{"compound": "As3PTe6", "space_group": "Cm", "method": "rVV10", "energy of formation [eV per atom]": 0.05}
{"compound": "HfWTi2O8", "space_group": "Cmmm", "method": "DFT-HSE06", "remark": "doubtful: it includes the strain energy of another functional's geometry", "energy of formation [eV per atom]": -2.85}
{"compound": "IrCo2Ag", "space_group": "R-3m", "method": "PET-OMat-S (machine-learned potential)", "energy of formation [eV per atom]": 0.17}
{"compound": "Cu3VSe2S2", "space_group": "Cmm2", "method": "DFT-r2SCAN", "energy of formation [eV per atom]": -0.66}